{"formula": "the first intermediate in the aqueous cleavage of the Si-N bond of SiF3-NHSi(OH)3 (a cluster model of silicon nitride) by water (helped by H3PO4)", "case": "3 further explicit waters, etchant at 1 mol/L, associative path; at this point: adduct", "xc": "ωB97M-V/SMD//B3LYP-D4", "Si-N WBO (bond to leaving group)": 0.77, "intrinsic atomic orbital partial charge on the central silicon atom [e]": 1.98, "intrinsic atomic orbital (IAO) charge of the departing nitrogen [e]": -1.21, "new-bond Si–O Wiberg index": 0.46}
{"formula": "amorphous In2O3", "case": "O atom (bonded to 3 In; 3.66 Å from the defect) at an O vacancy with one H 2.5 Å away (charge -1; as H on metal; the missing O was bonded to 3 In; the metals nearest to the vacant site are In at 1.7 Å, In at 2.0 Å, In at 2.5 Å, In at 3.3 Å and In at 4.0 Å)", "xc": "r2SCAN", "remark": "such values missed their lab check; a learned potential made the glass; it may ionize in a larger cell; metals trap two of the electrons, and in HSE06 such forms are almost never as stable as charge +1", "electric quadrupole coupling constant C_Q of the O-17 nucleus [MHz]": 4.30, "quadrupolar asymmetry parameter ηQ": 0.58}
{"formula": "CH3CHCH2* → CH2CHCH2* + H* on Si-terminated PtSi(011) (b < a < c) with 15.8 Si nm⁻² preadsorbed", "case": "1.58 nm² cell", "xc": "RPBE//rev-vdW-DF2", "remark": "not checked against measurements; the surface itself rearranges; the layer rearranges into a lower form than its reference; an adsorbed state may be short-lived; the search may have missed a lower arrangement of the layer", "ΔEr (each adsorbed species calculated separately) [eV]": 0.38}
{"formula": "amorphous In-Ga-Zn oxide (In:Ga:Zn = 1:4:1)", "case": "Zn atom (with a share of the trapped electrons; neighbours O at 2.00, 2.00, 2.23 and 2.39 Å; nearest metal Ga at 2.33 Å; 2.39 Å from the defect) at interstitial H (charge -1; as a hydroxyl; nearest metals Zn at 2.4 Å, Ga at 2.5 Å, Zn at 2.6 Å, Ga at 2.6 Å and In at 3.1 Å)", "xc": "LAK on r²SCAN geometries", "remark": "such values missed their lab check; a learned potential made the glass; metals trap two of the electrons, and in HSE06 such forms are almost never as stable as charge +1; includes a lasting rearrangement of the glass", "C_Q(⁶⁷Zn) [MHz]": 21.0, "quadrupolar asymmetry parameter ηQ": 0.64}